Computed values

Ta2W3Ni (space group #166) was studied in DFT-HSE06, where its calculated band gap equals 0.0 eV. Within BEEF-vdW, Cd3IrAu2 (space group #123) (keeping the Mg3IrAu2 lattice) is found to have a calculated band gap of 0.0 eV. CaMgRh2N2 (space group #123) was studied in DFT-HSE06, where its calculated band gap equals 0.0 eV. Within HSE06+D3(BJ), C2F6O3 (space group P-1) (at 3 GPa) is found to have a calculated band gap of 7.8 eV. Within DFT-HSE06, CaMg7SeSTe6 (space group #6) is found to have a calculated band gap of 3.1 eV. Within SCAN, CaPb3Se4 (space group Cmmm) is found to have a calculated band gap of 0.8 eV. GeSi3 (space group #63) (biaxial ε∥ = -2.25%, (001) plane) was studied in DFT-HSE06, where its calculated band gap equals 0.8 eV. Within DFT-r2SCAN, InScCu2 (space group #71) is found to have a calculated band gap of 0.0 eV. Within DFT-HSE06, Mg2Sc6C (space group Fm-3m) (on the lattice of Mg2Sc6O) is found to have a calculated band gap of 0.0 eV. C11b Ti2Pd (biaxial ε∥ = -4.5%, (100) plane) was studied in DFT-HSE06, where its calculated band gap equals 0.0 eV. V2Pd8NiRu (space group #12) (uniaxial strain ε = +1.6% along [010]) was studied in DFT-HSE06, where its calculated band gap equals 0.0 eV. AgCuZnAl (space group #216) was studied in DFT-HSE06, where its calculated band gap equals 0.0 eV. Within DFT-HSE06, RbZnGaBr6 (space group #149) is found to have a calculated band gap of 3.7 eV. WRu3Al2 (space group #123) (biaxial ε∥ = -1%, (100) plane) was studied in HISS, where its calculated band gap equals 0.0 eV. Within DFT-HSE06, Rh2SbAsSe2 (space group #4) is found to have a calculated band gap of 1.1 eV. Within DFT-HSE06, AgCuGa2Te3S (space group #8) (biaxial ε∥ = -1.5%, (001) plane) is found to have a calculated band gap of 0.7 eV. alpha-Zn2V2O7 (space group C2/c) (-1.5% uniaxial strain along [001], other dimensions held) was studied in r2SCAN0, where its calculated band gap equals 5.2 eV. In2GaAlSb3As (space group P1) (+2% biaxial strain in the (001) plane, other dimensions held) was studied in PBEsol0, where its calculated band gap equals 1.3 eV. SiSn (space group #58) was studied in TASK, where its calculated band gap equals 0.8 eV. AuAgSn (space group #129) was studied in HSEsol, where its calculated band gap equals 0.0 eV. V2MoRe (space group F-43m) (on the lattice of V2MoCr) was studied in WC, where its calculated band gap equals 0.0 eV. CsBrF2 (space group #58) was studied in DFT-HSE06, where its calculated band gap equals 5.2 eV. Within DFT-HSE06, InAl4P2Sb3 (space group #160) is found to have a calculated band gap of 0.3 eV. Pt2Pb3Se2Te3 (space group #160) was studied in DFT-HSE06, where its calculated band gap equals 0.0 eV. CrWCu8 (space group #10) was studied in vdW-DF3-opt1, where its calculated band gap equals 0.0 eV. Sc4NbTe4 (space group #12) (keeping the Sc4SbTe4 lattice) was studied in DFT-HSE06, where its calculated band gap equals 0.0 eV. Mg3Sr (space group #225) was studied in DFT-HSE06, where its calculated band gap equals 0.0 eV. NiAu3In8 (space group #221) was studied in DFT-PBEsol, where its calculated band gap equals 0.0 eV. Within DFT-PBEsol, MnCo2Zn4 (space group #166) is found to have a calculated band gap of 0.0 eV. Zr3AlC2N2 (space group #156) (keeping the Nb3AlC2N2 lattice) was studied in HISS+SOC, where its calculated band gap equals 0.0 eV. Within DFT-HSE06, ZnSc2SnN4 (space group #82) is found to have a calculated band gap of 3.4 eV. Experiment gives MgSe (F-43m) a band gap of 4.0 eV (zincblende). zinc-blende magnesium selenide (space group #216) was studied in DFT-HSE06, where its calculated band gap equals 3.6 eV.